Q: What does DFT-r2SCAN give for Ti₂TaMo₂ (0001) (R3̄m, no. 166) (13.9 Å thin film)?
A: The E_vac − E_F is 3.61 eV.

Task: estimate the DFT-HSE06 result for Sc₅Ru₄Ga (110) (P4/mmm, no. 123) (9.1 Å thin film).
Answer: calculated bandgap 0.00 eV

Q: What does DFT-r2SCAN give for Pd₂Ni (C2/m, no. 12)?
A: The N(E) within ~0.2 eV of E_F is 0.927 states/eV per atom, the spin polarization P close to the Fermi level is -71.09 % and the maximum site-projected spin moment is 1.029 μB.

Task: estimate the DFT (LDA) result for the (10-10) surface of Zr6GeBi2 (P-62m) (13.2 Å film).
Answer: calculated bandgap 0.00 eV